Computed values

| compound | symmetry | functional | DMC cohesive energy [eV/atom] |
|---|---|---|---|
| tetragonal Sr2BeN2 | I4/mmm, tetragonal | diffusion Monte Carlo on cohesion (with LDA's fixed nodes) | 4.20 |